First-principles data

- clean Ir(111), surface Ir atom (bonded to 9 Ir, and to C of the adsorbate; 0.1 Å above the adsorbate-free surface's top heavy atom) beside reacted ZnMe2 (split into CH3Zn (on Ir) and CH3 (on Ir)), θ = 0.98 nm⁻²: r2SCAN on r2SCAN+rVV10 geometries (remark: other products may be lower) Bader charge of Ir (ground state) 0.08 e, Bader charge of Ir (with the core hole, counting its charge) -0.11 e